compound  space group  case  theory  remark  result
HfAuAl  P63/mmc, hexagonal  (11-20)-oriented surface, thickness t = 6.7 Å  LDA  doubtful: it includes the strain energy of another functional's geometry  E_surf 2.17 J/m^2
ZnSiO3  Ibam, orthorhombic  Co dopant on a Zn site, substituted fraction x = 1/8  HSE06  -  theoretical largest spacing between adjacent energy levels near the Fermi level 4.421 eV; theoretical highest occupied to lowest unoccupied eigenvalue gap 4.421 eV; total magnetization of the cell 3 Bohr magnetons; highest spin moment of any atom 2.616 Bohr magnetons
GdZnSn2  P4/nmm, tetragonal  -  HSE06  -  density of electronic states g(E) within roughly 0.2 eV on either side of the Fermi level 0.330 states/eV per atom; DOS spin polarization near EF -9.16 %; highest spin moment of any atom 7.140 Bohr magnetons
TiNbSe  P4/nmm, tetragonal  Te dopant on a Se site, substituted fraction x = 1/8  r2SCAN+D3(BJ)  -  a-axis lattice constant 3.357 angstrom; c-axis lattice parameter 9.957 angstrom; mean dopant–neighbour distance over the 5 closest atoms 2.803 angstrom; relative change in mean atomic volume 2.281 %
YZnGa5  P4/mmm, tetragonal  neutral Zn vacancy defect, 28-atom supercell  BEEF-vdW  -  density of electronic states g(E) within roughly 0.4 eV on either side of the Fermi level 0.354 states/eV per atom
Ag3SeF2  Immm, orthorhombic  (010)-oriented surface, thickness t = 5.2 Å  HSE03+SOC  -  density of electronic states g(E) within roughly 0.2 eV on either side of the Fermi level 0.198 states/eV per atom
LuCu2O4  I41/a  -  PBEsol+DMFT  doubtful: the cells may differ in a second way, such as a distortion that only some of them made, so their differences needn't come from the stated change  maximum PM-phase persistent d-shell moment 0.321 Bohr magnetons
La2PdNi3Ga4  P-4m2, tetragonal  neutral Ga vacancy defect (site 2 of 3), 30 atoms per supercell, pure elements as reference  MACE-MPA-0 (machine-learned potential)  -  formation energy E_f 1.97 eV
YSi3  I4/mmm  Ru substituting for Y (17-fold site), 1 in 8  GGA-PBEsol  doubtful  substitutional energy 2.50 eV
MoGe5N8  Pmna  far pair  r²SCAN  -  total magnetization of the cell 4 Bohr magnetons; highest spin moment of any atom 1.259 Bohr magnetons
Zr5AlPb2  I4/mcm, tetragonal  -  r2SCAN+rVV10  doubtful: it includes the strain energy of another functional's geometry  ΔHf -0.47 eV atom⁻¹
A15 Cr3Si  -  In dopant on a Cr site, substituted fraction x = 1/24  r2SCAN+rVV10  -  density of electronic states g(E) within roughly 0.4 eV on either side of the Fermi level 0.692 states/eV per atom